First-principles data

| Compound | System | Theory | Remark | Interlayer separation Δz between cation planes 1 and 2 (plane 1 on the higher-vacuum-level side) [angstrom] |
|---|---|---|---|---|
| unsupported 2-cation-layer Hf0.5Zr0.5O2 (111) slab cleaved from the centrosymmetric orthorhombic Pbcn phase | Miller indices referred to a 4.9 × 5.7 × 5.2 Å cell, alternating Hf and Zr planes, clean surface | r2SCAN+rVV10 | not checked against measurements; it may have no barrier to the lower form; only metastable | 2.974 |